Calculated properties

## C₈H₁₀ (P2₁/c), under 4 GPa pressure
DSH results
calculated electronic band gap: 6.26 eV